Relaxed structures from a DFT study of Zn on Ga's site at the Sb core of the 30° Shockley partial in GaSb (F-43m)

They can include metastable forms and reference structures, such as a clean host or a free molecule. Learned potentials proposed many of the starting structures, and made any amorphous part.

The defect in the dipole's cell (Ga287Sb288Zn, charge -1), relaxed in r2SCAN:
576
Lattice="23.1983 -21.2788 1.0439 21.9976 21.2788 -0.9209 0 0 17.3492" pbc="T T T"
Sb 13.517 10.184 -0.391
Ga 16.042 11.056 -0.25
Ga 31.075 11.071 -0.312
Sb 18.601 6.633 -0.198
Sb 26.127 6.623 -0.164
Ga 21.11 7.509 -0.164
Ga 28.621 7.505 -0.222
Sb 21.084 10.165 -0.177
Sb 28.592 10.156 -0.226
Ga 23.59 11.046 -0.171
Sb 16.07 13.72 -0.221
Ga 26.093 14.589 -0.163
Sb 23.704 3.083 -0.078
Ga 18.656 3.977 -0.127
Ga 26.196 3.97 -0.106
Sb 23.593 13.702 -0.133
Ga 18.594 14.597 -0.145
Sb 26.123 17.244 -0.085
Sb 18.659 17.255 -0.056
Ga 16.438 0.426 0.046
Ga 21.182 18.154 -0.027
Ga 23.823 0.43 0.052
Sb 14.003 -0.463 0.203
Ga 14.042 -3.11 0.299
Ga 29.064 -3.095 0.264
Sb 31.692 -7.5 0.432
Sb 34.227 -3.874 0.433
Ga 11.612 -6.811 0.505
Ga 34.21 -6.561 0.534
Sb 11.636 -4.202 0.519
Sb 9.082 -7.578 0.643
Ga 6.611 -3.126 0.775
Ga 36.774 -3.034 0.928
Sb 6.647 -0.45 0.934
Ga 4.215 0.478 1.042
Sb 44.598 -0.458 1.18
Ga 42.123 0.446 1.245
Sb 4.571 3.119 1.304
Sb 36.934 -0.389 1.406
Ga 7.133 3.978 1.379
Sb 7.185 6.644 1.479
Ga 37.317 4.058 1.622
Sb 37.354 6.696 1.658
Ga 9.722 7.502 1.689
Sb 12.345 3.013 1.817
Sb 34.831 3.222 1.825
Ga 32.36 7.567 1.799
Sb 32.341 10.206 1.827
Ga 12.256 11.099 1.751
Ga 14.822 3.975 1.937
Sb 14.812 6.638 1.858
Sb 29.886 6.636 1.937
Sb 17.312 10.179 1.932
Sb 10.415 -0.653 2.031
Ga 29.945 3.981 2.005
Sb 22.369 6.621 2.014
Ga 17.324 7.519 1.954
Ga 24.87 7.502 2.005
Sb 24.839 10.155 1.994
Ga 27.337 11.036 1.951
Ga 19.826 11.054 1.989
Sb 19.841 13.713 2.028
Sb 27.33 13.685 1.985
Ga 22.352 14.597 2.047
Sb 32.519 -0.433 2.131
Sb 19.933 3.087 2.065
Sb 27.46 3.088 2.065
Ga 22.433 3.967 2.076
Sb 22.404 17.254 2.135
Ga 24.912 18.151 2.112
Sb 25.129 -0.455 2.211
Ga 20.081 0.437 2.244
Ga 27.62 0.435 2.167
Ga 22.769 -17.268 2.348
Sb 17.595 -0.446 2.29
Zn 12.753 0.458 2.295
Sb 20.264 -18.167 2.381
Sb 22.836 -14.612 2.429
Ga 25.348 -13.728 2.44
Ga 22.829 -6.641 2.44
Sb 22.767 -3.987 2.371
Ga 17.742 -3.098 2.398
Ga 25.269 -3.107 2.374
Ga 17.849 -13.707 2.494
Sb 17.853 -11.058 2.521
Sb 25.371 -11.069 2.472
Ga 20.352 -10.175 2.473
Ga 27.887 -10.188 2.519
Sb 20.328 -7.523 2.457
Sb 27.878 -7.528 2.493
Ga 15.313 -6.648 2.538
Sb 15.261 -3.998 2.486
Sb 30.352 -3.977 2.477
Ga 32.861 -3.051 2.529
Ga 30.392 -6.637 2.574
Ga 10.325 -3.231 2.611
Sb 32.941 -11.095 2.683
Ga 12.849 -10.214 2.662
Sb 12.835 -7.574 2.696
Sb 35.477 -7.498 2.738
Ga 34.809 0.709 2.66
Ga 7.823 -6.713 2.828
Sb 7.842 -4.075 2.888
Ga 38.01 -6.652 2.981
Ga 8.143 0.419 2.981
Sb 38.065 -3.99 3.07
Ga 40.615 -3.126 3.167
Sb 3.053 -0.459 3.218
Ga 0.581 0.453 3.286
Sb 40.89 -0.471 3.399
Ga 38.423 0.395 3.502
Sb 8.442 3.05 3.528
Sb 38.539 3.087 3.733
Ga 36.111 7.562 3.847
Ga 11.013 3.889 3.891
Sb 10.992 6.58 3.894
Sb 13.516 10.182 3.949
Ga 33.625 4.173 3.985
Sb 33.589 6.78 3.98
Ga 13.513 7.501 3.998
Ga 31.093 11.058 4.022
Sb 16.133 3.077 4.145
Sb 18.592 6.624 4.138
Ga 28.632 7.518 4.111
Sb 28.597 10.168 4.109
Ga 16.038 11.062 4.089
Sb 16.06 13.729 4.122
Sb 31.207 3.093 4.157
Ga 18.643 3.964 4.21
Ga 26.199 3.969 4.228
Sb 26.138 6.624 4.17
Ga 21.102 7.505 4.174
Sb 21.084 10.163 4.159
Ga 23.591 11.048 4.166
Sb 23.604 13.706 4.203
Ga 18.584 14.597 4.2
Ga 26.108 14.595 4.172
Sb 26.16 17.253 4.25
Ga 31.275 0.412 4.31
Sb 23.708 3.085 4.254
Sb 18.64 17.256 4.296
Ga 21.16 18.152 4.318
Sb 21.39 -0.451 4.396
Sb 28.805 -0.454 4.391
Ga 16.262 0.426 4.439
Ga 23.874 0.434 4.372
Sb 24.002 -18.162 4.51
Ga 26.526 -17.265 4.524
Ga 21.504 -3.103 4.53
Sb 13.77 -0.479 4.525
Ga 19.023 -17.272 4.57
Sb 19.085 -14.614 4.643
Sb 26.599 -14.607 4.613
Ga 21.585 -13.725 4.607
Sb 21.6 -11.068 4.639
Ga 24.107 -10.185 4.637
Sb 24.088 -7.528 4.618
Ga 26.599 -6.651 4.646
Ga 19.074 -6.642 4.628
Sb 19.014 -3.991 4.561
Sb 26.542 -3.996 4.566
Ga 29.048 -3.099 4.608
Ga 29.125 -13.729 4.679
Sb 29.159 -11.063 4.702
Ga 16.605 -10.178 4.701
Sb 16.581 -7.531 4.69
Ga 14.015 -3.101 4.663
Sb 14.119 -11.084 4.796
Ga 31.684 -10.177 4.824
Sb 31.697 -7.499 4.768
Ga 11.548 -6.639 4.849
Sb 34.246 -3.877 4.767
Ga 34.219 -6.563 4.867
Sb 11.525 -3.974 4.852
Sb 9.074 -7.574 4.978
Ga 6.672 -3.142 5.103
Ga 36.816 -3.079 5.244
Sb 6.922 -0.477 5.202
Ga 34.899 0.702 5.173
Ga 4.425 0.449 5.336
Sb 44.511 -0.459 5.553
Ga 42.034 0.448 5.634
Sb 4.601 3.108 5.63
Sb 37.183 -0.46 5.688
Ga 7.148 3.972 5.683
Sb 7.195 6.64 5.802
Ga 37.344 4.062 5.918
Sb 37.364 6.699 5.992
Ga 9.725 7.504 6.02
Sb 34.874 3.201 6.074
Ga 12.256 11.101 6.088
Sb 12.318 3.01 6.174
Sb 14.795 6.612 6.2
Ga 32.352 7.577 6.183
Sb 32.339 10.213 6.187
Ga 14.839 3.941 6.282
Ga 29.935 3.986 6.303
Sb 22.373 6.623 6.348
Sb 29.879 6.641 6.276
Ga 17.314 7.502 6.29
Ga 24.874 7.502 6.337
Sb 17.306 10.166 6.266
Sb 24.84 10.155 6.33
Ga 19.823 11.044 6.324
Ga 27.339 11.034 6.29
Sb 27.328 13.683 6.33
Sb 32.746 -0.376 6.411
Sb 19.94 3.089 6.397
Sb 27.453 3.089 6.405
Ga 22.439 3.968 6.412
Sb 19.844 13.704 6.36
Ga 22.355 14.594 6.379
Ga 24.921 18.156 6.436
Ga 20.121 0.438 6.541
Ga 27.571 0.435 6.55
Sb 22.413 17.251 6.462
Sb 17.646 -0.456 6.559
Sb 25.094 -0.458 6.576
Sb 20.249 -18.166 6.725
Ga 22.758 -17.267 6.69
Sb 22.765 -3.99 6.713
Ga 17.754 -3.107 6.723
Ga 25.265 -3.109 6.715
Sb 22.83 -14.61 6.769
Ga 17.857 -13.704 6.826
Ga 25.341 -13.719 6.78
Sb 25.371 -11.061 6.809
Ga 20.353 -10.176 6.814
Sb 20.326 -7.524 6.8
Sb 27.888 -7.518 6.829
Ga 22.827 -6.643 6.782
Sb 15.277 -4.018 6.807
Sb 30.375 -3.955 6.807
Ga 12.604 0.399 6.755
Sb 17.855 -11.056 6.861
Ga 27.889 -10.18 6.858
Ga 15.323 -6.665 6.866
Ga 30.406 -6.621 6.907
Ga 32.89 -3.012 6.85
Sb 32.942 -11.095 7.022
Ga 12.85 -10.219 6.963
Sb 12.839 -7.581 6.958
Sb 35.471 -7.498 7.081
Ga 10.316 -3.257 7.134
Ga 7.822 -6.722 7.171
Ga 38.001 -6.648 7.333
Sb 7.823 -4.083 7.26
Sb 38.045 -3.984 7.438
Ga 40.589 -3.115 7.518
Sb 3.109 -0.452 7.478
Ga 7.952 0.47 7.493
Ga 0.634 0.455 7.563
Sb 10.31 -0.665 7.751
Sb 40.766 -0.451 7.796
Ga 38.28 0.485 7.942
Sb 8.399 3.086 7.883
Sb 38.511 3.143 8.085
Sb 10.985 6.577 8.231
Ga 36.109 7.567 8.181
Ga 10.988 3.886 8.262
Ga 33.64 4.01 8.296
Sb 33.625 6.667 8.305
Ga 13.509 7.498 8.338
Sb 13.515 10.178 8.284
Sb 28.592 10.157 8.448
Ga 16.041 11.052 8.424
Ga 31.075 11.069 8.363
Sb 16.165 3.082 8.491
Sb 31.174 3.122 8.483
Ga 18.666 3.978 8.546
Sb 18.601 6.634 8.474
Sb 26.127 6.623 8.51
Ga 21.111 7.509 8.51
Ga 28.622 7.505 8.453
Sb 21.085 10.165 8.497
Ga 23.591 11.046 8.504
Sb 16.069 13.717 8.454
Sb 23.594 13.703 8.542
Ga 18.593 14.595 8.53
Ga 26.094 14.589 8.511
Ga 31.404 0.479 8.553
Sb 23.705 3.083 8.594
Ga 26.197 3.971 8.568
Sb 26.124 17.244 8.59
Sb 18.659 17.253 8.619
Ga 21.181 18.153 8.648
Sb 21.341 -0.452 8.749
Sb 28.912 -0.445 8.688
Ga 16.465 0.444 8.735
Ga 23.828 0.43 8.727
Sb 24.013 -18.162 8.838
Ga 26.536 -17.267 8.849
Sb 14.022 -0.483 8.841
Ga 19.019 -17.269 8.915
Sb 26.603 -14.609 8.941
Ga 21.583 -13.725 8.947
Sb 19.004 -3.99 8.903
Sb 26.554 -3.986 8.901
Ga 21.496 -3.104 8.869
Ga 29.064 -3.094 8.938
Sb 19.08 -14.611 8.984
Ga 29.131 -13.739 9.008
Sb 21.604 -11.068 8.976
Sb 29.159 -11.07 9.037
Ga 16.595 -10.186 9.041
Ga 24.111 -10.182 8.976
Sb 16.569 -7.537 9.034
Sb 24.097 -7.525 8.955
Ga 19.062 -6.644 8.968
Ga 26.607 -6.643 8.981
Ga 14.044 -3.144 8.985
Sb 14.096 -11.064 9.133
Sb 31.691 -7.5 9.108
Sb 34.226 -3.875 9.107
Ga 31.681 -10.179 9.161
Ga 11.613 -6.823 9.178
Ga 34.209 -6.561 9.209
Sb 11.631 -4.211 9.184
Sb 9.081 -7.579 9.317
Ga 6.614 -3.131 9.447
Ga 36.773 -3.035 9.603
Sb 6.657 -0.453 9.606
Ga 4.22 0.477 9.719
Sb 44.597 -0.459 9.855
Ga 42.122 0.445 9.92
Sb 4.572 3.119 9.979
Ga 7.131 3.983 10.048
Sb 36.933 -0.389 10.08
Sb 7.183 6.647 10.152
Ga 37.317 4.057 10.296
Sb 37.355 6.695 10.333
Ga 9.721 7.496 10.364
Ga 12.256 11.096 10.426
Sb 12.36 3.04 10.507
Sb 34.831 3.222 10.5
Sb 14.809 6.631 10.535
Ga 32.36 7.567 10.473
Sb 32.342 10.205 10.502
Ga 14.867 3.969 10.621
Sb 29.886 6.636 10.611
Ga 17.326 7.513 10.629
Sb 17.309 10.174 10.607
Ga 27.341 11.039 10.626
Sb 10.373 -0.674 10.68
Sb 19.939 3.089 10.74
Sb 27.461 3.089 10.739
Ga 29.946 3.981 10.679
Sb 22.371 6.623 10.688
Ga 24.872 7.504 10.68
Sb 24.842 10.158 10.669
Ga 19.825 11.051 10.663
Sb 19.84 13.71 10.702
Sb 27.334 13.69 10.66
Ga 22.351 14.596 10.722
Sb 32.519 -0.433 10.805
Ga 27.623 0.436 10.842
Ga 22.439 3.969 10.751
Sb 22.403 17.253 10.81
Ga 24.911 18.151 10.787
Sb 25.134 -0.455 10.885
Ga 20.097 0.44 10.918
Ga 22.769 -17.268 11.023
Sb 22.772 -3.989 11.045
Ga 25.273 -3.107 11.049
Sb 17.612 -0.451 10.967
Ga 12.744 0.433 10.951
Sb 20.264 -18.168 11.056
Sb 22.835 -14.612 11.104
Ga 25.347 -13.728 11.115
Sb 25.37 -11.069 11.147
Ga 20.353 -10.178 11.148
Sb 20.331 -7.526 11.131
Ga 22.832 -6.642 11.115
Ga 17.755 -3.104 11.073
Ga 17.85 -13.71 11.169
Sb 17.855 -11.062 11.196
Ga 27.885 -10.188 11.193
Sb 27.877 -7.528 11.167
Ga 15.317 -6.661 11.214
Ga 30.391 -6.636 11.249
Sb 15.274 -4.009 11.164
Sb 30.351 -3.976 11.151
Ga 32.861 -3.05 11.203
Ga 12.851 -10.217 11.337
Ga 10.344 -3.262 11.294
Ga 34.809 0.709 11.335
Sb 32.941 -11.099 11.358
Sb 12.836 -7.577 11.371
Sb 35.476 -7.501 11.413
Ga 7.829 -6.71 11.504
Sb 7.846 -4.069 11.564
Ga 38.009 -6.654 11.656
Sb 38.064 -3.992 11.744
Ga 8.116 0.45 11.669
Ga 40.613 -3.127 11.841
Sb 3.053 -0.459 11.893
Ga 0.58 0.454 11.959
Sb 40.888 -0.472 12.073
Ga 38.422 0.395 12.176
Sb 8.438 3.067 12.206
Sb 38.539 3.086 12.407
Ga 36.112 7.561 12.521
Ga 11.01 3.876 12.609
Sb 10.995 6.571 12.568
Sb 13.516 10.178 12.623
Ga 33.625 4.173 12.66
Sb 33.589 6.78 12.655
Ga 13.515 7.497 12.679
Ga 31.094 11.058 12.697
Sb 16.147 3.086 12.838
Sb 31.207 3.093 12.832
Sb 18.595 6.627 12.815
Sb 26.139 6.625 12.845
Ga 21.106 7.506 12.849
Ga 28.633 7.519 12.786
Sb 21.085 10.164 12.834
Sb 28.598 10.17 12.784
Ga 23.592 11.049 12.841
Ga 16.038 11.06 12.764
Sb 16.059 13.727 12.797
Ga 26.109 14.595 12.848
Sb 23.711 3.086 12.93
Ga 18.66 3.969 12.89
Ga 26.201 3.97 12.903
Sb 23.604 13.707 12.877
Ga 18.583 14.596 12.875
Sb 26.16 17.255 12.924
Ga 23.881 0.435 13.046
Ga 31.276 0.412 12.985
Sb 18.639 17.254 12.97
Ga 21.159 18.151 12.992
Sb 21.398 -0.452 13.07
Sb 28.806 -0.453 13.067
Ga 16.291 0.439 13.106
Sb 24.002 -18.162 13.185
Ga 19.022 -17.272 13.245
Ga 26.526 -17.264 13.201
Sb 19.021 -3.994 13.238
Sb 26.543 -3.995 13.242
Ga 21.51 -3.104 13.204
Sb 13.788 -0.473 13.235
Sb 19.085 -14.615 13.319
Sb 26.598 -14.607 13.287
Ga 21.585 -13.726 13.282
Sb 21.6 -11.068 13.314
Ga 24.107 -10.185 13.312
Sb 24.089 -7.529 13.294
Ga 26.599 -6.651 13.321
Ga 19.078 -6.646 13.301
Ga 14.014 -3.122 13.328
Ga 29.048 -3.098 13.283
Ga 29.123 -13.728 13.354
Sb 29.158 -11.061 13.376
Ga 16.607 -10.183 13.375
Sb 16.586 -7.537 13.366
Sb 31.697 -7.498 13.441
Sb 34.245 -3.877 13.441
Sb 14.12 -11.085 13.471
Ga 31.683 -10.176 13.497
Ga 11.551 -6.645 13.526
Ga 34.218 -6.563 13.541
Sb 11.525 -3.977 13.545
Sb 9.075 -7.573 13.655
Ga 6.674 -3.141 13.783
Ga 34.898 0.702 13.847
Ga 36.816 -3.078 13.919
Sb 6.921 -0.475 13.89
Ga 4.421 0.451 14.011
Sb 44.509 -0.459 14.226
Ga 42.032 0.448 14.307
Sb 4.6 3.11 14.307
Sb 37.182 -0.46 14.363
Ga 7.147 3.976 14.375
Sb 7.195 6.644 14.477
Ga 37.344 4.062 14.592
Sb 34.874 3.201 14.749
Sb 37.364 6.699 14.667
Ga 9.726 7.506 14.694
Ga 12.256 11.102 14.762
Sb 12.316 3.015 14.877
Sb 14.795 6.613 14.88
Ga 32.352 7.578 14.858
Sb 17.306 10.166 14.941
Sb 32.34 10.213 14.862
Ga 14.84 3.941 14.975
Ga 29.936 3.986 14.978
Sb 22.374 6.624 15.024
Sb 29.879 6.641 14.95
Ga 17.315 7.503 14.968
Ga 24.874 7.502 15.012
Sb 24.84 10.155 15.005
Ga 19.823 11.045 14.999
Ga 27.339 11.034 14.966
Sb 19.844 13.704 15.035
Sb 27.327 13.683 15.005
Sb 32.746 -0.376 15.086
Sb 19.944 3.09 15.078
Sb 27.454 3.089 15.08
Ga 22.442 3.969 15.088
Ga 22.355 14.594 15.053
Sb 22.412 17.252 15.135
Ga 24.92 18.157 15.111
Sb 17.651 -0.457 15.233
Ga 20.124 0.439 15.21
Ga 27.572 0.435 15.226
Sb 25.095 -0.457 15.253
Sb 20.248 -18.165 15.399
Ga 22.758 -17.266 15.365
Sb 22.83 -14.61 15.444
Sb 22.765 -3.99 15.39
Ga 17.755 -3.108 15.393
Ga 25.265 -3.109 15.39
Ga 17.857 -13.704 15.502
Ga 25.341 -13.719 15.455
Sb 17.856 -11.056 15.537
Sb 25.371 -11.061 15.484
Ga 20.353 -10.175 15.489
Ga 27.889 -10.18 15.534
Sb 20.327 -7.523 15.477
Sb 27.888 -7.517 15.504
Ga 15.324 -6.663 15.535
Ga 22.827 -6.643 15.457
Sb 15.277 -4.015 15.482
Sb 30.375 -3.955 15.482
Ga 32.89 -3.012 15.525
Ga 12.588 0.407 15.475
Ga 12.85 -10.218 15.638
Sb 12.84 -7.58 15.638
Ga 30.406 -6.621 15.582
Sb 32.942 -11.093 15.691
Sb 35.471 -7.497 15.754
Ga 7.821 -6.721 15.849
Ga 10.311 -3.248 15.827
Sb 7.823 -4.083 15.939
Ga 38.002 -6.647 16.007
Sb 38.045 -3.983 16.112
Ga 40.589 -3.114 16.193
Sb 3.104 -0.452 16.152
Ga 0.63 0.456 16.234
Ga 7.95 0.478 16.179
Sb 10.294 -0.666 16.454
Sb 40.767 -0.451 16.47
Ga 38.28 0.485 16.616
Sb 8.409 3.093 16.563
Sb 38.511 3.144 16.759
Sb 10.982 6.591 16.901
Ga 36.109 7.568 16.856
Ga 10.999 3.908 16.975
Ga 33.64 4.011 16.971
Sb 33.625 6.668 16.979
Ga 13.507 7.506 17.016
Ga 31.403 0.479 17.229
Sb 16.159 3.076 17.177
Sb 31.174 3.122 17.158
Sb 21.335 -0.451 17.424
Sb 28.911 -0.445 17.363
Sb 24.013 -18.162 17.512
Ga 26.536 -17.266 17.526
Ga 21.491 -3.103 17.543
Ga 19.019 -17.267 17.59
Sb 26.604 -14.609 17.615
Ga 21.583 -13.724 17.622
Sb 24.097 -7.525 17.63
Ga 19.059 -6.64 17.642
Sb 18.998 -3.987 17.58
Sb 26.553 -3.986 17.577
Sb 19.08 -14.61 17.66
Ga 29.133 -13.739 17.687
Sb 21.604 -11.067 17.652
Sb 29.16 -11.07 17.712
Ga 16.594 -10.181 17.715
Ga 24.111 -10.181 17.651
Sb 16.565 -7.531 17.709
Ga 26.607 -6.643 17.656
Sb 14.096 -11.062 17.809
Ga 31.683 -10.179 17.834
